Computed values

crystal, space group, case, theory, remark, result
Mn solute atom at a CSL interface of Mo(110) and Ti(0001), -, "most stable site, one solute atom per 1.05 nm², matched at 15:14 surface cells, rotated by 0.4°, Ti strained by 1.4% and -0.6%", r²SCAN, "an idealized interface, with no sites tried inside the Ti; the partner has distorted", distance from the Mn solute to the nearest Ti atom 2.40 Å; distance from the Mn solute to the nearest Mo atom 2.58 Å; Hirshfeld magnetic moment of the Mn solute 1.07 μ_B; Mn solute Voronoi volume 14.0 Å^3
Zr, No. 194, diffusion of interstitial Fe, RPBE on r2SCAN geometries, not checked against measurements, "solution energy at the highest saddle point, relative to bulk Fe 1.33 eV"
NbCl5(C2H4)⁺(g) dissociating from its rearranged geometry to NbCl4(C2H4)(g) and Cl⁺(g), -, -, ωB97M-V//ωB97X-D3(BJ), not checked against measurements, reaction energy for dissociation at 0 K 6.42 eV
cyclo[CCHCHCHCH] adsorbed on Si-terminated IrSi(011) (axes b < a < c) precovered with 15.3 Si per nm², -, 1.57 nm² cell, optB88-vdW//rev-vdW-DF2, the same calculation in rev-vdW-DF2 missed its lab check on clean surfaces; the surface itself rearranges; an adsorbed state may be short-lived; the layer is metastable, "formation energy referenced to gas-phase CH4 and H2 5.01 eV; change in adsorbate binding energy from the clean surface (positive = weakened, negative = strengthened) -0.64 eV"
CH2 on Mo(110) with 1.7 preadsorbed C6H6 per nm², -, 1.75 nm² cell, r2SCAN+rVV10//rev-vdW-DF2, the same calculation in rev-vdW-DF2 missed its lab check on clean surfaces; the clean surface's cell may differ in width, "change in adsorbate binding energy from the clean surface (positive = weakened, negative = strengthened) -0.03 eV"
CdSe, No. 216, "in shear on (111) along [1-10], other stresses relaxed", r²SCAN, this method missed its lab check, "τ_ideal (true shear stress, first peak) 2.15 GPa; ratio of ideal shear strength to shear modulus 0.199"
amorphous In-Ga-Zn-O (In:Ga:Zn = 10:1:1), -, "In atom (bonded to 6 O; to 5 O without the defect; 3.32 Å from the defect) at an O vacancy holding one H (charge -1; as H on metal; the missing O was bonded to 2 In and 1 Ga; nearest metals In at 1.6 Å, In at 2.1 Å, Ga at 2.4 Å, Zn at 3.6 Å and In at 3.9 Å)", r²SCAN, "such values missed their lab check, which had only other elements; a learned potential made the glass; it may ionize in a larger cell; metals trap two of the electrons, and in HSE06 such forms are almost never as stable as charge +1", ¹¹⁵In quadrupole coupling C_Q (eQV_zz/h) -145 MHz; electric field gradient asymmetry parameter 0.38
"gallium zinc oxide (amorphous, 5 Ga per 1 Zn)", -, "Zn atom (bonded to 4 O; 3.53 Å from the defect) at an O vacancy holding two H (charge 0; as two H on metals; the missing O was bonded to 3 Ga; nearest metals Ga at 1.7 Å, Ga at 1.9 Å, Ga at 2.3 Å, Ga at 3.3 Å and Ga at 3.4 Å)", r²SCAN, such values missed their lab check; a learned potential made the glass, ⁶⁷Zn NMR quadrupolar coupling parameter C_Q 14.1 MHz; electric field gradient asymmetry parameter 0.66
2×2 Ga adatom structure of clean GaN(0001), -, "neutral Sb atom on N's site, 1.05 nm² cell", r2SCAN+rVV10, includes a rearrangement of the surface, fourth-layer mean Sb–host bond length 2.49 Å
the aqueous cleavage of the Si-Si bond of SiF3-SiH2F (a cluster model of silicon) by F⁻, -, "3 further explicit waters, etchant at 1 mol/L, associative path", LC-ωPBE-D3(BJ)/SMD//B3LYP-D4, this method missed its lab check, "ΔG for forming the first intermediate, an adduct, from the separate reactants at 25 °C -31.1 kJ mol⁻¹; ΔG_TS2 relative to the free reactants (Si-O bond forming, T = 25 °C) -15.5 kJ mol⁻¹; Gibbs free energy of the second intermediate (adduct) relative to the separated reactants at 25 °C -22.2 kJ mol⁻¹; Gibbs free energy of intermediate 3 (bond cleaved, new group on the central atom) relative to the separated reactants at 25 °C 31.9 kJ mol⁻¹; relative Gibbs energy of TS4 (2 H transfers, 25 °C, separated reactants taken as zero) 39.8 kJ mol⁻¹; ΔG_PC relative to isolated reactants (T = 25 °C) -139.5 kJ mol⁻¹"
amorphous InGaZnO4 bearing 6.9 OH groups per square nanometer, -, "C atom (in C10H31N5Ta; bonded to 3 H and N; one of 10 alike) of reacted Ta(NMe2)5 (turned into C10H31N5Ta (with H from the slab, on Ga and O)), coverage 0.86 per nm²", r2SCAN ΔSCF on r2SCAN+rVV10 geometries, "not checked against measurements; one small patch, and a learned potential made the glass; the surface is metastable, as it has a lower form; other products may be lower", C 1s binding energy shift with respect to C bonded to 3 H and N in gaseous pentakis(dimethylamido)tantalum -0.04 eV
"a-Si3N4 (NH2 areal density = 4.3 nm⁻², NH areal density = 4.3 nm⁻²)", -, "etch step (*N)2SiF2 + HF(g) → (*N)SiF3 + *NH (HF breaking the Si-N back bond, with a neighbouring group of the surface as the proton's relay; once the site has reacted with 1 HF), at the Si that starts bonded to F at 1.59, F at 1.61, N at 1.73 and N at 1.75 Å, whose 1.73 Å bond breaks, 1.16 nm² cell", transition-state theory on HSE06-D3(BJ)//r2SCAN+rVV10, "r2SCAN+rVV10 missed its lab check on barriers; a proton is already shared or passed in the adsorbed state; its edge-sharing tetrahedra may be unusually reactive; one patch of a glass that a learned potential made; one site of one small amorphous model; the surface is metastable, as it has a lower form", decadic logarithm of the barrier-crossing rate constant in s⁻¹ from the adsorbed state at 25 °C -21.5; decadic logarithm of the barrier-crossing rate constant in s⁻¹ from the adsorbed state at 250 °C -6.8; decadic logarithm of the barrier-crossing rate constant in s⁻¹ from the adsorbed state at 600 °C 1.1
gaseous SnF3, -, name: tin trifluoride, binary-encounter-Bethe (BEB) theory on G0W0 levels//ωB97X-D3(BJ), not checked against measurements, "k_ion (Maxwellian electrons, k_BT = 2 eV) 3.8e-17 m³/s; k_ion (Maxwellian electrons, k_BT = 3 eV) 4.9e-16 m³/s; k_ion (Maxwellian electrons, k_BT = 5 eV) 4.8e-15 m³/s; k_ion (Maxwellian electrons, k_BT = 10 eV) 3.3e-14 m³/s"
one adsorbed Al atom on an Ag(110) substrate, -, -, r2SCAN+rVV10, -, "minimum adatom–Ag distance at the TS of the lowest-barrier hop 2.48 Å; height h at the TS of the most favorable hop, above the top atom of the clean surface 1.03 Å; Bader charge in the transition state (TS) of the easiest hop 0.96 e; magnitude of the adatom's Hirshfeld spin moment at the transition state of the lowest-barrier hop 0.00 μ_B"
RhSi, No. 62, Cd substituting for Si (Cd_Si), optB86b-vdW on r2SCAN geometries, not checked against measurements, solution energy of Cd relative to bulk Cd and bulk Si 2.56 eV
wurtzite AlN, No. 186, "Hg substituting for Al (Hg_Al), charge 0, spin 1/2, about C3v symmetry, nucleus: Al with 4 N at 1.87 to 1.89 Å, 1.89 Å from the atom with the most spin, mean of 3 alike", HSE, -, ²⁷Al C_Q 4.70 MHz; asymmetry parameter η 0.07; Voronoi spin population of the atom -0.002 electrons; atomic s spin population ρ_s (PAW sphere) -0.002 electrons; PAW-sphere p spin population of the atom -0.004 electrons; d contribution to the site's PAW-sphere spin magnetisation 0.003 electrons